Calculated properties

## PbSnZnSe3 (P3m1)
GGA-PBEsol results
calculated density: 7.195 g/cm3
average distance from each atom to its closest neighbor: 2.831 angstrom
lattice parameter a: 4.070 angstrom
lattice parameter c: 10.11 angstrom
mean Pb-site bond distance (CN = 6): 3.031 angstrom